Calculated properties

We ran PBE+D3(BJ) on GaTaAs$_2$Br$_2$ (space group Pm, no. 6) (remark: without LO-TO splitting) and found that its highest Γ-point phonon frequency is 267 cm⁻¹. We ran r2SCAN meta-GGA on BaSb$_2$O$_6$ (space group P$\bar{3}$1m, no. 162) (+2.4% biaxial strain in the (0001) plane, other dimensions held) (remark: without LO-TO splitting) and found that its highest Γ-point phonon frequency is 639 cm⁻¹.